r²SCAN+rVV10 gives In(101) (I4/mmm) on a ScAs(100) (Fm-3m) substrate a W_sep of 0.821 J m⁻², a d_min (film–substrate) of 2.81 Å and a work function difference (In minus ScAs) of -0.339 eV.